Simulation summary

## AgInTe2 in P4/mmm
GGA-PBE results
calculated E_gap: 0.00 eV
lab value: AgInTe2 (I-42d): band gap 1.0 eV (approximate)

## GeSi3C3Sn in P3m1, #156
r2SCAN meta-GGA results
cell volume per atom: 14.1 Å³ per atom

## MgCuPBr in Pmm2, #25
GGA-PBEsol results
formation energy per atom: -0.41 eV/atom

## PtTe2 in P-3m1, #164
GGA-PBEsol results
density of electronic states g(E) within roughly 0.2 eV on either side of the Fermi level: 0.388 states/eV per atom
mean magnitude of the group velocity on the Fermi surface: 5.602 10⁵ m/s

## ordered GeS0.375Se0.25Te0.375 in C2/m, #12, at p = 4.5 GPa
r2SCAN meta-GGA results
cell length a: 25.84 Å
b-axis length: 3.932 Å
c: 6.741 Å
density: 5.933 g/cm^3
mean nearest-neighbor separation: 2.713 Å
d_min(Te–first shell): 2.851 Å

## In2BAsSb2 in P3m1
DFT-LDA results
cell volume per atom: 25.8 Å³ per atom

## HfPtS4 in P2/m, #10
DFT-LDA results
remark: doubtful: it includes the strain energy of another functional's geometry
formation energy per atom: -1.01 eV/atom

## AlB2-type TiB2
r2SCAN meta-GGA results
remark: without LO-TO splitting
ω_max(Γ): 894 1/cm